DFT results

With SCAN+rVV10, we obtain for YAuZnIn (F-43m) a formation energy of -0.67 eV per atom. Calculations on TiAu2Ga (P6_3/mmc) (cell parameters taken from TiPt2Ga) with r2SCAN+SOC yield a density of states within about 0.2 eV of the Fermi level of 0.693 states/eV per atom. With HSE06 hybrid DFT, we obtain for ordered Cd0.25Hg0.5Zn0.25S (Cm) an electron effective mass of 0.13 electron masses. Calculations on ScPd4ZnGa2 (P4/mmm) with rev-vdW-DF2 yield a density of states within about 0.2 eV of the Fermi level of 0.505 states/eV per atom. With HSEsol, we obtain for Zr2Co2Ag (Immm) a computed band gap of 0.00 eV. With HISS+SOC, we obtain for ordered AgIn0.5Ga0.5Se0.5Te1.5 (P1) (under 2 GPa pressure) a volume of 29.4 Å³ per atom. With r2SCAN+D4, we obtain for AuMg3Zn2 (Amm2) (remark: doubtful: it includes the strain energy of another functional's geometry) a formation energy of -0.24 eV per atom. Calculations on La2Cu2Sn (Immm) with BEEF-vdW yield a volume of 24.5 Å³ per atom. Calculations on Cd2Sn3O8 (C2/m) (under 4.5 GPa pressure) with DFT (PBEsol) (remark: without LO-TO splitting) yield a highest zone-center phonon of 650 cm⁻¹. With SevenNet-0 (machine-learned potential), we obtain for TaTiFe4 (F-43m) a formation energy of -0.32 eV per atom. Calculations on YScV2O8 (I-4) (+0.75% biaxial strain in the (001) plane) with MS-PBEl yield a computed smallest direct gap of 2.783 eV. Calculations on ordered CuAl0.5Ga0.5I4 (C2) with Hartree-Fock yield a shear modulus (Hill average) of 2.88 GPa, a Young's modulus (Hill average) of 6.87 GPa, a highest zone-centre vibration of the computed cell of 342.0 cm⁻¹, an energy of mixing from CuGaI4 and CuAlI4 in the I-4 structure of -0.002 meV/atom, a Poisson's ratio (Hill average) of 0.192 and a longitudinal speed of sound in a polycrystal of 1.502 km/s. Calculations on Sr2N2Cl (C2/c) with PET-OMAD-S (machine-learned potential) yield a volume of 19.3 Å³ per atom. Calculations on Pd9AlIn2 (Immm) (biaxial ε_∥ = +2.4%, (001) plane) with TM yield a computed band gap of 0.00 eV. Calculations on Cd4MgZnSe5Te (Cm) (biaxial ε_∥ = -3%, (001) plane) with HSE06 hybrid DFT yield a volume of 27.8 Å³ per atom. With r2SCAN meta-GGA, we obtain for ordered Ba0.25Sr0.75InN (I4mm) a volume of 21.7 Å³ per atom.